Calculated properties

DFT-HSE06 run on Zr3WN6 (Iba2) finished: calculated bandgap = 2.39 eV
DD-RSH-CAM with spin-orbit coupling run on Na2HgO2 (I4/mmm) finished: calculated bandgap = 4.55 eV
DFT-HSE06 run on Mg5Te4S (I-4) finished: calculated bandgap = 3.30 eV
DFT-r2SCAN run on Zr4FeN2 (Cmcm) finished: volumetric mass density = 7.03 g cm⁻³, decomposition energy ΔEd (compound minus competing phases) = 46 meV per atom, atomization energy per atom = 6.45 eV/atom, total DOS at the Fermi energy = 0.41 per eV per atom
DFT-r2SCAN run on NiIrO4 (Cmmm) finished: G = 90 GPa, modulus of elasticity = 236 GPa
DFT-r2SCAN run on ZrTa2C3 (P-3m1) finished: magnetic moment per atom = 0.00 μB/atom
DFT-r2SCAN run on Ge2SiO6 (Ibam) finished: volumetric mass density = 3.30 g cm⁻³, decomposition energy ΔEd (compound minus competing phases) = 76 meV per atom, atomization energy per atom = 5.42 eV/atom
r2SCAN+rVV10 run on RhIr4 (I4/m), (101) surface finished: WF = 5.01 eV
DFT-r2SCAN run on Y3MgO (Pm-3m), (100) surface finished: E_surf = 1.08 J m⁻²
r2SCANh run on TlGa15Ge8S8 (C2) finished: E_form = -0.36 eV/atom
DFT-r2SCAN run on TiTcGa (P-3m1) finished: G = 53 GPa, modulus of elasticity = 145 GPa
DFT-r2SCAN run on Ti3N2 (C2/m), neutral N vacancy, N-rich finished: E_form = 4.07 eV